First-principles data

When BaSr5SSe3Te2 (space group Cm) (-0.8% uniaxial strain along [100]) is calculated with HSE06, the lowest optical phonon frequency at Γ (imaginary shown as negative) is 50.03 1/cm.

When GaAuSe2 (space group R-3m, No. 166) is calculated with PET-OMat-S (machine-learned potential), the lowest optical phonon frequency at Γ (imaginary shown as negative) is 40.11 1/cm.

When ordered ZnGa0.5Al0.5 (space group C2/m, No. 12) is calculated with PBEsol, the lowest optical phonon frequency at Γ (imaginary shown as negative) is 66.17 1/cm.

When ordered SnS1.5Te0.5 (space group P-3m1, No. 164) (+1% (0001) biaxial strain) is calculated with rVV10, the lowest optical phonon frequency at Γ (imaginary shown as negative) is 54.33 1/cm.

When PdTiGe (space group P-6m2, No. 187) is calculated with PBEsol, the lowest optical phonon frequency at Γ (imaginary shown as negative) is 88.65 1/cm, the phonon-limited in-plane resistivity ρ_ab at room temperature is 46.73 uOhm cm, the phonon-limited resistivity along the c axis at room temperature is 15.24 uOhm cm, the electron-phonon interaction constant lambda is 0.270 and the mean free path of electrons at room temperature is 6.801 nm.

We ran PET-OMat-S (machine-learned potential) on InGeGaTe3 (space group I4mm, No. 107) (-1% (100) biaxial strain) and found that its lowest optical phonon frequency at Γ (imaginary shown as negative) is -64.55 1/cm.

We ran r²SCAN on HfCdO3 (space group R-3, No. 148) ((10-10) biaxial strain, ε_∥ = +2.4%, ε_⊥ = 0) and found that its lowest optical phonon frequency at Γ (imaginary shown as negative) is 92.50 1/cm.

When TaLuO4 (space group P2/c, No. 13) is calculated with BEEF-vdW, the lowest optical phonon frequency at Γ (imaginary shown as negative) is 81.43 1/cm.

When InB3P2Sb2 (space group P-4m2, No. 115) is calculated with r²SCAN, the lowest optical phonon frequency at Γ (imaginary shown as negative) is 74.99 1/cm.

We ran PBEsol on rhombohedral SnCdO3 (+1.2% (10-10) biaxial strain) and found that its lowest optical phonon frequency at Γ (imaginary shown as negative) is 99.11 1/cm.

We ran r2SCAN+D3(BJ) on NbTe2Br2 (space group P-1, No. 2) and found that its lowest optical phonon frequency at Γ (imaginary shown as negative) is 57.12 1/cm.

We ran PET-OMAD-S (machine-learned potential) on Ag7Pd (space group Fm-3m, No. 225) and found that its lowest optical phonon frequency at Γ (imaginary shown as negative) is 85.21 1/cm.

We ran PET-OMat-S (machine-learned potential) on Au6PdCd (space group I4/mmm, No. 139) (at p = 6 GPa) and found that its lowest optical phonon frequency at Γ (imaginary shown as negative) is 55.08 1/cm.

We ran PBEsol on KCoO2 (space group P4/nmm) (-1% biaxial strain in the (001) plane) (remark: not the ground state) and found that its lowest optical phonon frequency at Γ (imaginary shown as negative) is 97.38 1/cm.

When Ga4CO4 (space group I-4, No. 82) (under uniaxial strain of +1.5% in the [110] direction, other dimensions fixed) is calculated with PBEsol, the lowest optical phonon frequency at Γ (imaginary shown as negative) is 150.5 1/cm, the mean high-frequency relative permittivity is 4.494 and the mean long-wavelength refractive index is 2.120.

When ordered Mg0.5Zn0.5InF3 (space group Fm-3m, No. 225) is calculated with vdW-DF3-opt1, the lowest optical phonon frequency at Γ (imaginary shown as negative) is 59.02 1/cm.